clean GaN(0001)-2×2 with Ga adatoms, neutral Ca atom on Ga's site, 1.05 nm² cell by rev-vdW-DF2//r2SCAN+rVV10 (remark: r2SCAN+rVV10 missed its lab check; includes a rearrangement of the surface; the polar slab has an unscreened field) → segregation energy from the fifth atomic layer to the top atomic layer (a site that bears an adatom) (negative if favourable) -1.38 eV, segregation energy from the fifth atomic layer to the top atomic layer (a threefold site) (negative if favourable) -1.85 eV, third-atomic-layer segregation energy referenced to the fifth atomic layer (negative if exothermic) -0.14 eV
bare ruthenium(0001), reaction HfCp(NMe2)3 → C11H22HfN3* + H* (by C-H scission; HfCp(NMe2)3 = (cyclopentadienyl)tris(dimethylamido)hafnium) at a full inhibitor layer of thiophene (bound by thiophene → C4H4S*; 2.5 per nm²), less one molecule per cell,, supercell area 1.57 nm², p$_{gas}$ = 10 Pa by transition-state theory on rev-vdW-DF2//r2SCAN+rVV10 (remark: not checked against measurements; with estimated vibrations) → Arrhenius E$_{a}$ of the reaction from the adsorbed state at 250 °C 0.39 eV, lg(k/s⁻¹) for the reaction starting from the adsorbed state, 250 °C 9.3, lg(k$_{rev}$/s⁻¹), T = 250 °C 10.4, log10 of the reactive uptake coefficient at 250 °C -4.2
amorphous MgSiO3, reaction Si-O + NH3 → Si-NH2 + H-O of one molecule with one Si-O bond, at one 1.62 Å bond picked as typical, with the attacked Si bonded to 4 O, and the leaving O to 1 Si and 3 Mg at angles of 80°, 128° and 139° to the bond by r2SCAN+rVV10 (remark: not checked against measurements; a learned potential made the glass; other bonds change too; the search is unsure in glasses with a metal; counted from a lower form of the glass) → insertion energy of the intact molecule from the gas phase to a site beside the bond in the empty glass 0.92 eV
a parallel bilayer of MoS2 sliding from AbA BcB to AbA CaC stacking, sites lettered from the bottom, anions in capitals by optB86b-vdW (remark: not checked against measurements; sensitive to the choice of valence shells) → interlayer binding energy E$_{b}$ 25.02 meV/Å^2, interlayer slip barrier 15.43 meV per unit cell, area-normalized sliding barrier 1.783 meV/Å^2, maximum interlayer shear stress 495 MPa
amorphous In-Zn-O with In:Zn = 1:1, O atom (bonded to 3 In and 1 Zn; 2.91 Å from the defect) at interstitial H (charge +1; as a hydroxyl; nearest metals In at 2.6 Å, In at 2.6 Å, In at 2.7 Å, In at 2.8 Å and In at 2.8 Å) by HSE06 on r2SCAN geometries (remark: such values missed their lab check; a learned potential made the glass; includes a lasting rearrangement of the glass; the sign means little, as η is near 1) → nuclear quadrupole coupling constant C_Q of ¹⁷O 3.19 MHz
Cl-covered Al(111) at a coverage of 10.9 Cl atoms/nm², starting from the clean surface, removal of one surface atom as AlCl(g), 0.83 nm² supercell by RPBE//r2SCAN+rVV10 (remark: not checked against measurements; a rebuilt layer, which a real surface needn't reach; an upper bound) → E$_{removal}$ (easiest site found, any ligands from the surface) 1.34 eV
a rearranged form of amorphous InGaZnO4 with OH, after adsorbing 6.9 HF per nm², 1.16 nm² cell by r2SCAN+rVV10 (remark: a rebuilt layer, which a real surface needn't reach; one patch of a glass that a learned potential made) → pre-modification mean Bader charge of surface O that becomes bonded to 1 added H -1.26 e, avg. Bader partial charge, surface O carrying 1 added H, after modification -1.28 e, mean length of the intact back bonds to Ga, In, Zn before the modification (surface O bonded to 1 H of the added atoms) 1.979 Å, mean length of the intact back bonds to Ga, In, Zn after the modification (surface O bonded to 1 H of the added atoms) 2.049 Å
one Ir atom on a free-standing 1H-WS$_{2}$ sheet with an isolated W vacancy by r2SCAN+rVV10 (remark: not checked against measurements; a lower path may be missing; leaving the opening costs more) → through-sheet diffusion barrier from where the atom lands 0.31 eV
adsorbed CH$_{3}$NCCH$_{2}$ on Si-terminated CoSi$_{2}$(111) by detailed balance with unit sticking on r2SCAN+rVV10//rev-vdW-DF2 (remark: the same calculation in rev-vdW-DF2 missed its lab check on binding energies) → log10 of the desorption rate constant in s⁻¹ at 200 °C -9.8, log10 of the desorption rate constant in s⁻¹ at 300 °C -4.8, log10 of the desorption rate constant in s⁻¹ at 400 °C -1.4
monoclinic HfO$_{2}$ (P2$_{1}$/c), S dopant on an O site, charge -1, spin 1/2, on the O site with 3 Hf at a mean 2.08 Å, about C1 symmetry, nucleus: Hf with 7 O at 2.05 to 2.24 Å, 3.49 Å from the atom with the most spin by DD-PBE0 on HSE06 geometries (remark: hardly checked against measurements for such a metal; the orbital term is left out, and may be large; the isotropic part lacks core polarization) → ¹⁷⁷Hf Fermi contact hyperfine interaction 7.02 MHz, ¹⁷⁷Hf dipolar HFC A$_{dip}$ (A∥ = A$_{iso}$ + 2A_dip) -0.35 MHz
coincidence interface of W(110) with N-terminated TiN(111), near-coincidence 14:13 cell, rotated through 0.8°, TiN layer under 0.8% and -2.2% in-plane strain by DFT-PBEsol (remark: the same calculation in r2SCAN missed its lab check; an idealized interface) → W$_{ad}$ 5.53 J m-2, work of separation, with each side retaining its own interfacial atoms 5.85 J m-2
hexagonal La2O3 (P-3m1), vacancy of La, in its lowest form at each charge by DD-r2SCAN (remark: not checked against measurements) → minimum eigenvalue of the elastic dipole tensor P(q = -3), electron chemical potential at the VBM (positive for a defect that expands the host) 4.7 eV, middle principal elastic dipole moment at charge -3, Fermi level at VBM (sign convention: positive expands the crystal) 11.5 eV, maximum principal elastic dipole, charge -3, E$_{F}$ − E$_{VBM}$ = 0 (positive for expansion) 11.5 eV